First-principles data

Within RPBE on rescaled PBEsol geometries, a single B-step kink (close-packed step, triangular microfacet) on (111) of Ni [Fm3̄m, cubic] (from the unreconstructed (9 11 5) vicinal surface, kink spacing 6.1 Å, terrace width 7.1 Å) (remark: the same calculation in r2SCAN+rVV10 missed its lab check) is found to have a kink energy of 192 meV, an average distance between independent, thermally generated kinks as estimated at 25 °C of 210 nm, an average distance between independent, thermally generated kinks as estimated at 200 °C of 14 nm and an average distance between independent, thermally generated kinks as estimated at 400 °C of 3.6 nm.